Simulation summary

[HSE06 on r²SCAN geometries] amorphous InGaZnO4, O atom (neighbours Zn at 1.96 Å (which has 4 O), Ga at 2.07 Å (5 O), In at 2.28 Å (6 O), In at 2.31 Å (5 O); 2.84 Å from the defect) at an O vacancy holding two H (charge +1; as one H on metal and a hydroxyl; the missing O was bonded to 1 In and 2 Ga; nearest metals Ga at 2.0 Å, Ga at 2.2 Å, In at 2.3 Å, Zn at 2.9 Å and Zn at 3.0 Å) (remark: a learned potential made the glass; it may ionize in a larger cell; this form is never the stable one in HSE06): site-projected s spin magnetisation (PAW sphere) = 0.008 electrons, atomic p spin population (PAW sphere) = 0.040 electrons